* InS [P63/mmc], sheet, 3 layers: HSEsol electron affinity 4.55 eV
* monoclinic MoSeTe [No. 8], sheet, 3-layer: PBE+D3(BJ) (remark: doubtful) electron affinity 3.84 eV
* CdZnTe2 [Cm], (010) surface, 6.6 Å film: DFT (r2SCAN) electron affinity 3.47 eV
* orthorhombic ordered GeSe$_{0.5}$S$_{0.5}$ [No. 26], sheet, 3-layer: rev-vdW-DF2 (remark: doubtful) electron affinity 3.69 eV